DFT results

r2SCAN meta-GGA gives HfZr2VN4 in Pmm2, No. 25 a total magnetic moment per atom of 0.27 μB/atom.
revPBE gives a freestanding sheet of VOBr (in-plane strain: +1%, biaxial) a total magnetic moment per atom of 0.67 μB/atom.
DFT (PBE) gives Mn2AlSn2 in Cmce, No. 64 a total magnetic moment per atom of 0.94 μB/atom.
HSEsol gives HfWTi2O8 in Cmmm, No. 65 (-2% [100] uniaxial strain) a total magnetic moment per atom of 0.17 μB/atom.